HSE06+D3(BJ)//r2SCAN+rVV10 gives Au_2 cluster on 1L-MoSe2 (unreacted on the surface) (remark: the same calculation in r2SCAN+rVV10 missed its lab check) an energy of the heaped or upright form less the flat-lying form of -0.16 eV.
DFT-PBEsol gives Pt_5 on clean RuAl(110) (unreacted on the surface) (remark: the same calculation in r2SCAN+rVV10 missed its lab check; a larger cell may hold a lower, longer shape) an energy of the heaped or upright form less the flat-lying form of 1.21 eV.
rev-vdW-DF2 gives a 5-atom Pd cluster on β-Si3N4(10-10) with 4.5 NH2 and 4.5 NH per nm² (unreacted on the surface) (remark: the same calculation in r2SCAN+rVV10 missed its lab check; the flat form isn't level) an energy of the heaped or upright form less the flat-lying form of -0.84 eV.
HSE06+D3(BJ)//r2SCAN+rVV10 gives Nb_4 cluster on 1L-WS2 (unreacted on the surface) (remark: the same calculation in r2SCAN+rVV10 missed its lab check) an energy of the heaped or upright form less the flat-lying form of -0.91 eV.
RPBE predicts that Mn ad-cluster of 5 atoms on Mo(110) (unreacted on the surface) (remark: the same calculation in r2SCAN+rVV10 missed its lab check) has an energy of the heaped or upright form less the flat-lying form of 1.05 eV.
HSE06+D3(BJ)//r2SCAN+rVV10 predicts that a 2-atom Re cluster on bare monoclinic HfO2(-111) (unreacted with the surface) (remark: the same calculation in r2SCAN+rVV10 missed its lab check; rests on an intact structure that is metastable against reacting with the surface; the heaped form may be barely stable, or a saddle) has an energy of the heaped or upright form less the flat-lying form of 0.76 eV.
DFT-PBEsol predicts that a 6-atom Sb cluster on W(110), with half a layer of O in threefold hollows (2×1) (unreacted with the surface) (remark: the same calculation in r2SCAN+rVV10 missed its lab check; the flat form isn't level) has an energy of the heaped or upright form less the flat-lying form of 0.78 eV.
HSE06+D3(BJ)//r2SCAN+rVV10 gives Mn_4 on clean GaAs(110) (unreacted on the surface) (remark: the same calculation in r2SCAN+rVV10 missed its lab check; an atom lies within the surface; may include a change of the surface itself; rests on an intact structure that is metastable against reacting with the surface; its magnetic state differs between methods; the flat form isn't level) an energy of the heaped or upright form less the flat-lying form of -0.27 eV.
RPBE predicts that Nb_5 on clean TaC(100) (unreacted on the surface) (remark: the same calculation in r2SCAN+rVV10 missed its lab check) has an energy of the heaped or upright form less the flat-lying form of -0.15 eV.
DFT-PBEsol gives the Ru_n cluster (n = 3) on silylated α-cristobalite SiO2(101) (OSiMe3 coverage 2.4 nm⁻², OH coverage 2.4 nm⁻²) (unreacted on the surface) (remark: the same calculation in r2SCAN+rVV10 missed its lab check; may include a change of the surface itself; an atom lies within the surface; rests on an intact structure that is metastable against reacting with the surface; the flat form isn't level) an energy of the heaped or upright form less the flat-lying form of 0.03 eV.
DFT-PBEsol gives Mg_6 on Si(100)-(2×1) fully terminated by H at one H per dimer atom (unreacted on the surface) (remark: the same calculation in r2SCAN+rVV10 missed its lab check; a lower flat form between the capping groups may have been missed; a larger cell may hold a lower, longer shape; rests on an intact structure that is metastable against reacting with the surface) an energy of the heaped or upright form less the flat-lying form of -0.79 eV.
RPBE gives Mg ad-cluster of 4 atoms on Ir(111) (unreacted on the surface) (remark: the same calculation in r2SCAN+rVV10 missed its lab check) an energy of the heaped or upright form less the flat-lying form of 1.51 eV.
DFT-PBEsol predicts that a 4-atom Re cluster on Ti(0001) (unreacted with the surface) (remark: the same calculation in r2SCAN+rVV10 missed its lab check; the program warned about an electronic state; the slab's magnetism may be an artefact) has an energy of the heaped or upright form less the flat-lying form of 2.11 eV.
rev-vdW-DF2 gives Au_5 on clean InP(110) (unreacted on the surface) (remark: the same calculation in r2SCAN+rVV10 missed its lab check; may include a change of the surface itself; rests on an intact structure that is metastable against reacting with the surface; the flat form isn't level) an energy of the heaped or upright form less the flat-lying form of 0.61 eV.
RPBE predicts that a 4-atom Ni cluster on bare CoSi2(111), ending in a Si-Co-Si trilayer (unreacted with the surface) (remark: the same calculation in r2SCAN+rVV10 missed its lab check; the flat form isn't level) has an energy of the heaped or upright form less the flat-lying form of 4.08 eV.
r2SCAN+rVV10 predicts that Fe ad-cluster of 6 atoms on Cu(111) (unreacted on the surface) (remark: this method missed its lab check) has an energy of the heaped or upright form less the flat-lying form of -0.11 eV.
DFT-PBEsol gives Co3 cluster adsorbed on the clean (-111) surface of monoclinic ZrO2 (unreacted on the surface) (remark: the same calculation in r2SCAN+rVV10 missed its lab check) an energy of the heaped or upright form less the flat-lying form of 0.31 eV.
r2SCAN+rVV10 predicts that Nb_4 on clean MgO(100) (unreacted on the surface) (remark: this method missed its lab check) has an energy of the heaped or upright form less the flat-lying form of 1.45 eV.